HSE06-D3(BJ)//r2SCAN+rVV10 predicts that the etch step (*O)2SiF(OH) + HF(g) → (*O)2SiF2 + H2O(g) (HF replacing OH) on hydroxylated α-quartz SiO2(0001) (9.7 geminal silanols/nm²) (cell area 1.44 nm²) has a calculated electronic gap of the starting thin slab model, counting surface states of 7.45 eV, a slab valence band maximum (VBM) including surface states, relative to vacuum, before reaction of -9.12 eV, a lowest unoccupied level of the slab relative to the vacuum level before reaction of -1.67 eV, a calculated transition-state bandgap of the thin slab with surface states of 7.45 eV, a calculated E_g (thin slab with surface states, after the step, any gaseous product desorbed) of 7.40 eV and an E_HOMO − E_vac of the slab (after the step, any gaseous product desorbed) of -9.10 eV.